DFT results

Task: estimate the HSE03 result for tetragonal RhCuAl$_{2}$ (#123).
Answer: near-Fermi-level density of states (DOS, window half-width ≈ 0.2 eV) 0.302 states/eV per atom, ⟨v$_{F}$⟩ 8.323 10⁵ m/s, G$_{H}$ 62.38 GPa, E$_{VRH}$ 166.4 GPa, polycrystalline Poisson's ratio ν (Hill average) 0.334 and polycrystalline longitudinal sound velocity 6.003 km/s

Task: estimate the LMBJ result for rhombohedral TlBiSTe (#160).
Answer: computed bandgap 1.00 eV

Task: estimate the r2SCAN result for SrCaGe2Se4 (P2/m) (-2.4% biaxial strain in the (001) plane).
Answer: computed bandgap 1.74 eV

Task: estimate the r2SCAN result for defect chalcopyrite MnGa$_{2}$S$_{4}$ ((001) biaxial strain, ε = +1.5%) (remark: without LO-TO splitting).
Answer: highest Γ-point phonon frequency 355 cm-1

Q: What does rVV10 give for rock-salt VC (Fm-3m) (+1.12% shear strain between [110] and [001])?
A: The near-Fermi-level density of states (DOS, window half-width ≈ 0.2 eV) is 0.593 states/eV per atom, the ⟨v$_{F}$⟩ is 4.480 10⁵ m/s, the strain energy is 0.646 meV/atom and the τ$_{shear}$ is 2.044 GPa.

Task: estimate the RPA@r²SCAN result for tetragonal TaVPd$_{2}$ (#99).
Answer: formation energy from the elements -0.30 eV atom⁻¹

Task: estimate the r2SCAN result for tetragonal CaPdCuP$_{2}$ (#119).
Answer: near-Fermi-level density of states (DOS, window half-width ≈ 0.2 eV) 0.206 states/eV per atom, intraband plasma frequency ω$_{p}$ (isotropic average) 4.549 eV, Drude ħω_p (ab-plane component) 4.470 eV, c-axis unscreened plasma energy 4.702 eV, (ρλ)_avg over directions 18.72 10⁻¹⁶ Ω m² and product of resistivity and electron mean free path in the ab plane 19.29 10⁻¹⁶ Ω m²

Q: What does HSE06 give for tetragonal TiRuCN (#119)?
A: The near-Fermi-level density of states (DOS, window half-width ≈ 0.2 eV) is 0.350 states/eV per atom.

Q: What does r²SCAN+D3(BJ) give for LaHS2 (P21/m)?
A: The atomic volume is 22.0 Å3/atom.

Task: estimate the r2SCAN result for tetragonal Na$_{2}$TlSbSe$_{4}$ (#121) (remark: without LO-TO splitting).
Answer: highest Γ-point phonon frequency 251 cm-1

Q: What does DD-RSH-CAM give for orthorhombic Sb$_{4}$Se$_{3}$ (#62)?
A: The computed minimum direct band gap is 1.870 eV.

Q: What does HSE06 give for rhombohedral In$_{3}$Al$_{2}$PSb$_{4}$ (#160) ((0001) biaxial strain, ε = +3%)?
A: The computed bandgap is 0.23 eV.

Q: What does r2SCAN give for tetragonal TaIrPtZn (#119) (remark: without LO-TO splitting)?
A: The highest Γ-point phonon frequency is 200 cm-1.

Task: estimate the PET-OMat-S (machine-learned potential) result for cubic Ba$_{2}$TiSnO$_{6}$ (#225).
Answer: average lattice thermal conductivity at 300 K 5.268 W/(m K) and average κ$_{L}$ at 300 K (isotopically pure) 5.300 W/(m K)

Task: estimate the r2SCAN result for anatase (TiO$_{2}$) (applied [100]–[001] shear of +4.5%).
Answer: strain energy 3.657 meV/atom and τ$_{shear}$ 2.294 GPa

Q: What does mBJ give for monoclinic K$_{2}$ZnZrS$_{4}$ (#10)?
A: The directionally averaged hole effective mass (harmonic mean) is 0.749 m_e.

Q: What does EAM (force field) give for Zr4CoPd (P4/mmm)?
A: The stiffness matrix element C44 is 66.86 GPa, the polycrystalline Poisson's ratio ν (Hill average) is 0.373, the polycrystalline longitudinal sound velocity is 4.747 km/s, the v$_{t}$ (polycrystal) is 2.134 km/s and the Θ$_{D}$ (elastic) is 265.7 K.

Task: estimate the r²SCAN+rVV10 result for Mo2SSeTe2 (#6) (with the lattice vectors of Ti2SSeTe2).
Answer: near-Fermi-level density of states (DOS, window half-width ≈ 0.2 eV) 0.428 states/eV per atom

Q: What does vdW-DF-cx give for cubic CaAgBi (#216) (remark: without LO-TO splitting)?
A: The highest Γ-point phonon frequency is 172 cm-1.

Q: What does PBEsol give for hexagonal ZrAuGa (#186)?
A: The formation energy from the elements is -0.68 eV atom⁻¹.

Task: estimate the HSE06 result for tetragonal SrNb$_{2}$Cu$_{2}$ (#139) (remark: without LO-TO splitting).
Answer: highest Γ-point phonon frequency 188 cm-1

Q: What does mBEEF give for cubic MgHf$_{3}$N$_{4}$ (#221)?
A: The atomic volume is 11.0 Å3/atom.

Q: What does r2SCAN give for monoclinic Zn$_{4}$AsPN$_{6}$ (#8)?
A: The minimum optical phonon frequency ω$_{min}$ at the Γ point (imaginary modes negative) is 126.9 cm-1.

Q: What does LDA give for orthorhombic NbCoMo$_{4}$ (#35)?
A: The computed bandgap is 0.00 eV.